DFT results

Calculations on the reaction O-H* + Ru(EtCp)2 → O-Ru(EtCp)* + EtCpH (Ru(EtCp)2 = bis(ethylcyclopentadienyl)ruthenium) at a full inhibitor layer of (3-aminopropyl)triethoxysilane (bound by APTES + H* → SiC7H18NO2* + C2H6O; 1.4 per nm²), less one molecule per cell, on amorphous SiO2 surface bearing 4.1 OH groups per nm² (in-plane cell area 1.45 nm²) with r2SCAN+rVV10 (remark: one patch of a glass that a learned potential made; the slab has a lower form) yield a q_Bader of the reacting O atom at the transition state of -1.47 e, a q_Bader of the reacting H atom at the transition state of 0.48 e, a q_Bader of the reacting Ru atom at the transition state of 0.76 e and a q_Bader of the reacting C atom at the transition state of -0.21 e.

Calculations on the reaction O-[C3H9Si]* + MoCl5 → O-MoCl4* + [C3H9Si]Cl at a full inhibitor layer of (dimethylamino)trimethylsilane (bound by SiMe3(NMe2) + H* → SiC3H9* + C2H7N; 3.9 per nm²) on amorphous Ta2O5 with 4.7 OH per nm² (1.27 nm² cell) with r2SCAN+rVV10 (remark: an unconfirmed saddle; one patch of a glass that a learned potential made; other bonds change too; the slab has a lower form) yield a q_Bader of the reacting O atom at the transition state of -1.09 e, a q_Bader of the reacting Si atom at the transition state of 2.94 e, a q_Bader of the reacting Mo atom at the transition state of 2.22 e and a q_Bader of the reacting Cl atom at the transition state of -0.64 e.

Calculations on the etch step CCl4(g) → CCl3 (near the surface, with no covalent bond to it) + Cl (on 1 Al), where the CCl3 is held as a cation (CCl4 breaking its C-Cl bond) on clean (0001)-oriented α-Al2O3 slab (1.37 nm² slab cell) with r2SCAN+rVV10 yield a q_Bader(O, reacting atom) at the TS of -1.71 e, a q_Bader(Al, reacting atom) at the TS of 2.56 e, a q_Bader(C, reacting atom) at the TS of 0.49 e and a q_Bader(Cl, reacting atom) at the TS of -0.75 e.

Calculations on the reaction O-H* + Ru(tmm)(CO)3 → O-Ru(CO)3(tmm·H)* (Ru(tmm)(CO)3 = tricarbonyl(trimethylenemethane)ruthenium) at a full inhibitor layer of acetylacetone (enol) (bound by Hacac + OH* → C5H7O2* + H2O; 3.3 per nm²), less one molecule per cell, on amorphous HfO2 surface bearing 6.7 OH groups per nm² (in-plane cell area 1.19 nm²) with r2SCAN+rVV10 (remark: an unconfirmed saddle; one patch of a glass that a learned potential made) yield a q_Bader of the reacting O atom at the transition state of -1.32 e, a q_Bader of the reacting H atom at the transition state of 0.58 e, a q_Bader of the reacting Ru atom at the transition state of 0.94 e and a q_Bader of the reacting C atom at the transition state of -0.12 e.

With r2SCAN+rVV10, we obtain for the reaction O-H* + Ru(EtCp)(NC4H4) → O-Ru(EtCp)* + pyrrole (Ru(EtCp)(NC4H4) = (ethylcyclopentadienyl)(pyrrolyl)ruthenium) on β-Si3N4(0001) with 6.0 OH and 6.0 NH per nm² (1.50 nm² cell) (remark: the slab has a lower form) a q_Bader of the reacting O atom at the transition state of -1.57 e, a q_Bader of the reacting H atom at the transition state of 0.49 e, a q_Bader of the reacting Ru atom at the transition state of 0.75 e and a q_Bader of the reacting N atom at the transition state of -1.23 e.

With r2SCAN+rVV10, we obtain for the reaction O-H* + Ru(tmm)(CO)3 → O-Ru(CO)3(tmm·H)* (Ru(tmm)(CO)3 = tricarbonyl(trimethylenemethane)ruthenium) at a full inhibitor layer of aniline (bound by aniline + OH* → C6H6N* + H2O; 2.7 per nm²), less one molecule per cell, on amorphous TiO2 with 4.1 OH per nm² (1.46 nm² cell) (remark: an unconfirmed saddle; one patch of a glass that a learned potential made) a q_Bader of the reacting O atom at the transition state of -1.19 e, a q_Bader of the reacting H atom at the transition state of 0.29 e, a q_Bader of the reacting Ru atom at the transition state of 0.95 e and a q_Bader of the reacting C atom at the transition state of -0.23 e.

Calculations on the reaction O-H* + Hf(NMe2)4 → O-Hf(NMe2)3* + HNMe2 (Hf(NMe2)4 = tetrakis(dimethylamido)hafnium) at a full inhibitor layer of butanethiol (bound by BuSH + OH* → C4H9S* + H2O; 5.2 per nm²), less one molecule per cell, on amorphous InGaZnO4 with 6.9 OH per nm² (1.16 nm² cell) with r2SCAN+rVV10 (remark: a surface atom is drawn up, over an unknown barrier; an unconfirmed saddle; one patch of a glass that a learned potential made; the slab has a lower form) yield a q_Bader of the reacting O atom at the transition state of -1.28 e, a q_Bader of the reacting H atom at the transition state of 0.54 e, a q_Bader of the reacting Hf atom at the transition state of 2.47 e and a q_Bader of the reacting N atom at the transition state of -1.24 e.

With r2SCAN+rVV10, we obtain for the reaction Ru(tmm)(CO)3 → Ru(tmm)(CO)2* + CO (Ru(tmm)(CO)3 = tricarbonyl(trimethylenemethane)ruthenium) at a full inhibitor layer of 3-hexyne (bound by hexyne + H* → C6H11*; 2.8 per nm²), less one molecule per cell, on Cu2O(100) with 5.6 bridging OH/nm² (model of native copper oxide) (in-plane cell area 1.43 nm²) a q_Bader of the reacting O atom at the transition state of -1.18 e, a q_Bader of the reacting Ru atom at the transition state of 0.78 e and a q_Bader of the reacting C atom at the transition state of 1.04 e.

With r2SCAN+rVV10, we obtain for the reaction C3H9Si* + H2 → C3H10Si + H* at a full inhibitor layer of (dimethylamino)trimethylsilane (bound by SiMe3(NMe2) + H* → SiC3H9* + C2H7N; 2.7 per nm²) on amorphous WO3 with 4.1 OH/nm² (model of the native oxide on W) (in-plane cell area 1.46 nm²) (remark: one patch of a glass that a learned potential made) a q_Bader of the reacting O atom at the transition state of -1.03 e and a q_Bader of the reacting Si atom at the transition state of 2.90 e.

With r2SCAN+rVV10, we obtain for the reaction [C4H10O3P]H* + HfCl4 → [C4H10O3P]HfCl3* + HCl at a full inhibitor layer of butylphosphonic acid (bound by BuPO3H2 + OH* → PC4H10O3* + H2O; 4.5 per nm²), less one molecule per cell, on monoclinic ZrO2(-111), hydroxylated (4.5 bridging OH per nm²) (in-plane cell area 1.33 nm²) (remark: an unconfirmed saddle; the reference layer relaxed to a lower form) a q_Bader of the reacting O atom at the transition state of -1.45 e, a q_Bader of the reacting H atom at the transition state of 0.48 e, a q_Bader of the reacting Hf atom at the transition state of 2.48 e and a q_Bader of the reacting Cl atom at the transition state of -0.49 e.